* the reaction CH2C(O)N* → CH2CN* + O* on Cu(111): harmonic transition-state theory on r2SCAN+rVV10//rev-vdW-DF2 (remark: the same calculation in rev-vdW-DF2 missed its lab check on barriers) log10 of the forward rate constant in s⁻¹ at 200 °C 4.5, log10 of the forward rate constant in s⁻¹ at 300 °C 6.0, log10 of the forward rate constant in s⁻¹ at 400 °C 7.1, base-10 logarithm of the per-site reverse rate constant in s⁻¹ at 300 °C and unit coverages 5.5
* the reaction SiBr2I2* → SiBr2I* + I* on Si-terminated hexagonal MoSi2(10-11): harmonic transition-state theory on r2SCAN+rVV10//rev-vdW-DF2 (remark: the same calculation in rev-vdW-DF2 missed its lab check on barriers; the surface itself rearranges; no saddle, as the path falls straight to the products) log10 of the forward rate constant in s⁻¹ at 200 °C 10.7, log10 of the forward rate constant in s⁻¹ at 300 °C 11.1, log10 of the forward rate constant in s⁻¹ at 400 °C 11.4, base-10 logarithm of the per-site reverse rate constant in s⁻¹ at 300 °C and unit coverages -3.1, log₁₀ of the surface reaction probability per collision from the gas phase at 300 °C -1.0
* CCHC(O)CCHC(ads) → CCHC(C)O(ads) + CHC(ads) on Mo(110): harmonic transition-state theory on r2SCAN+rVV10//rev-vdW-DF2 (remark: the same calculation in rev-vdW-DF2 missed its lab check on barriers) log10 of the forward rate constant in s⁻¹ at 200 °C 6.8, log10 of the forward rate constant in s⁻¹ at 300 °C 7.9, log10 of the forward rate constant in s⁻¹ at 400 °C 8.7, base-10 logarithm of the per-site reverse rate constant in s⁻¹ at 300 °C and unit coverages 1.4
* SiH3N(CH3)2* → SiH2N(CH3)2* + H* on Co/Si-terminated CoSi(100): harmonic transition-state theory on optB88-vdW//rev-vdW-DF2 (remark: the same calculation in rev-vdW-DF2 missed its lab check on barriers; it probably has a faster way to split) log10 of the forward rate constant in s⁻¹ at 200 °C 12.6, log10 of the forward rate constant in s⁻¹ at 300 °C 12.7, log10 of the forward rate constant in s⁻¹ at 400 °C 12.8, base-10 logarithm of the per-site reverse rate constant in s⁻¹ at 300 °C and unit coverages 11.9, log₁₀ of the surface reaction probability per collision from the gas phase at 300 °C 0.0
* the reaction Rh(C2H4)2(Cp)* → Rh(C2H4)(Cp)* + C2H4* on Rh(111) precovered with 5.1 H per nm², 1.57 nm² cell: harmonic transition-state theory on r2SCAN+rVV10//rev-vdW-DF2 (remark: the same calculation in rev-vdW-DF2 missed its lab check on clean surfaces' barriers; a lower path, on which other bonds change too, may exist; only an estimate, as no saddle converged; the slab's lower magnetic state isn't used; may be too fast, as any rise to the separated fragments isn't counted) log10 of the forward rate constant in s⁻¹ at 200 °C 1.6, log10 of the forward rate constant in s⁻¹ at 300 °C 4.1, log10 of the forward rate constant in s⁻¹ at 400 °C 5.8
* surface reaction CH2CN(ads) + O(ads) → CHCN(ads) + OH(ads) on W(110): harmonic transition-state theory on optB88-vdW//rev-vdW-DF2 (remark: the same calculation in rev-vdW-DF2 missed its lab check on barriers) log₁₀(k_1/s⁻¹), forward step, per site with θ = 1 for each adsorbed reactant, T = 200 °C -4.1, log₁₀(k_1/s⁻¹), forward step, per site with θ = 1 for each adsorbed reactant, T = 300 °C -1.2, log₁₀(k_1/s⁻¹), forward step, per site with θ = 1 for each adsorbed reactant, T = 400 °C 0.9, base-10 logarithm of the per-site reverse rate constant in s⁻¹ at 300 °C and unit coverages 8.4
* the reaction cyclo[CH(SiCl3)CHCHCHCH]* → cyclo[CH(SiCl2)CHCHCHCH]* + Cl* on Si-terminated Mo3Si(110): harmonic transition-state theory on r2SCAN+rVV10//rev-vdW-DF2 (remark: the same calculation in rev-vdW-DF2 missed its lab check on barriers; DFT didn't follow the whole path) log10 of the forward rate constant in s⁻¹ at 200 °C 5.6, log10 of the forward rate constant in s⁻¹ at 300 °C 7.0, log10 of the forward rate constant in s⁻¹ at 400 °C 7.9, base-10 logarithm of the per-site reverse rate constant in s⁻¹ at 300 °C and unit coverages -5.7, log₁₀ of the surface reaction probability per collision from the gas phase at 300 °C -4.5
* AlHI* → AlH* + I* on Al/Rh-terminated RhAl(110): harmonic transition-state theory on optB88-vdW//rev-vdW-DF2 (remark: the same calculation in rev-vdW-DF2 missed its lab check on barriers; a bond is so stretched that an adsorbate may be little more than its pieces) log10 of the forward rate constant in s⁻¹ at 200 °C 6.6, log10 of the forward rate constant in s⁻¹ at 300 °C 7.6, log10 of the forward rate constant in s⁻¹ at 400 °C 8.2
* loss of one H atom from adsorbed CH3CH2CH2 to the Ir(211) surface, leaving CH3CH2CH* and H*: harmonic transition-state theory on RPBE//rev-vdW-DF2 log10 of the forward rate constant in s⁻¹ at 200 °C 12.6, log10 of the forward rate constant in s⁻¹ at 300 °C 12.8, log10 of the forward rate constant in s⁻¹ at 400 °C 12.9, base-10 logarithm of the per-site reverse rate constant in s⁻¹ at 300 °C and unit coverages 7.6
* reaction Ru(tmm)* + O* → Ru(CH2C(CH)CH2)* + OH* on Ru(10-11), tmm: trimethylenemethane: harmonic transition-state theory on r2SCAN+rVV10//rev-vdW-DF2 (remark: the same calculation in rev-vdW-DF2 missed its lab check on barriers) log₁₀(k_1/s⁻¹), forward step, per site with θ = 1 for each adsorbed reactant, T = 200 °C -1.0, log₁₀(k_1/s⁻¹), forward step, per site with θ = 1 for each adsorbed reactant, T = 300 °C 1.4, log₁₀(k_1/s⁻¹), forward step, per site with θ = 1 for each adsorbed reactant, T = 400 °C 3.2, base-10 logarithm of the per-site reverse rate constant in s⁻¹ at 300 °C and unit coverages 3.8
* CHNH2* → CNH2* + H* on N/Ti-terminated TiN(100): harmonic transition-state theory on rev-vdW-DF2 (remark: this method missed its lab check on barriers) log10 of the forward rate constant in s⁻¹ at 200 °C 1.0, log10 of the forward rate constant in s⁻¹ at 300 °C 3.2, log10 of the forward rate constant in s⁻¹ at 400 °C 4.8, base-10 logarithm of the per-site reverse rate constant in s⁻¹ at 300 °C and unit coverages 12.1
* Ir(CH2CHCH2)(ads) → Ir(CH2CHCH)(ads) + H(ads) on Si-terminated IrSi(011) (axes b < a < c): harmonic transition-state theory on RPBE//rev-vdW-DF2 (remark: the barrier may be too low, as DFT didn't follow the whole path) log10 of the forward rate constant in s⁻¹ at 200 °C -3.5, log10 of the forward rate constant in s⁻¹ at 300 °C -0.7, log10 of the forward rate constant in s⁻¹ at 400 °C 1.2, base-10 logarithm of the per-site reverse rate constant in s⁻¹ at 300 °C and unit coverages 6.8
* decomposition of adsorbed CCHCHCCC to adsorbed CCHCHC and adsorbed C2 on Al/Ir-terminated IrAl(110): harmonic transition-state theory on RPBE//rev-vdW-DF2 log10 of the forward rate constant in s⁻¹ at 200 °C -5.3, log10 of the forward rate constant in s⁻¹ at 300 °C -2.1, log10 of the forward rate constant in s⁻¹ at 400 °C 0.1, base-10 logarithm of the per-site reverse rate constant in s⁻¹ at 300 °C and unit coverages 0.0
* reaction between adsorbed Al(N(CH3)2)3 and adsorbed Ta(CH3)3Cl2 yielding Al(N(CH3)2)3Cl and Ta(CH3)3Cl adsorbates on aluminum-terminated Al3Ta(110): harmonic transition-state theory on RPBE//rev-vdW-DF2 (remark: an adsorbed state has a lower form, perhaps behind a barrier) log₁₀(k_1/s⁻¹), forward step, per site with θ = 1 for each adsorbed reactant, T = 200 °C -7.2, log₁₀(k_1/s⁻¹), forward step, per site with θ = 1 for each adsorbed reactant, T = 300 °C -4.3, log₁₀(k_1/s⁻¹), forward step, per site with θ = 1 for each adsorbed reactant, T = 400 °C -2.2
* Al(N(CH3)2)F* → Al(N(CH3)2)* + F* on the Al/Ni-terminated NiAl(110) surface: harmonic transition-state theory on RPBE//rev-vdW-DF2 log10 of the forward rate constant in s⁻¹ at 200 °C 5.7, log10 of the forward rate constant in s⁻¹ at 300 °C 7.1, log10 of the forward rate constant in s⁻¹ at 400 °C 8.1, base-10 logarithm of the per-site reverse rate constant in s⁻¹ at 300 °C and unit coverages 12.6
* Cl loss from adsorbed Mo(NH3)Cl5 to give Mo(NH3)Cl4* and Cl* on β-Mo2N(001) with Mo/N termination: harmonic transition-state theory on RPBE//rev-vdW-DF2 (remark: further bonds break past the saddle) log10 of the forward rate constant in s⁻¹ at 200 °C 3.2, log10 of the forward rate constant in s⁻¹ at 300 °C 4.8, log10 of the forward rate constant in s⁻¹ at 400 °C 6.0, base-10 logarithm of the per-site reverse rate constant in s⁻¹ at 300 °C and unit coverages -16.1